DFT results

At the hybrid DFT (HSE06) level, the F_O defect in a-Ga-Zn-O (Ga/Zn = 1/1) (remark: a learned potential made the glass; not checked against measurements) shows an O vacancy filling energy standard deviation across sites (½F₂ as the source, initial charge 0, final charge +1, Fermi energy at the CBM) of 0.37 eV and an O vacancy filling energy standard deviation across sites (½F₂ as the source, initial charge +2, final charge +1, Fermi energy at the CBM) of 0.51 eV.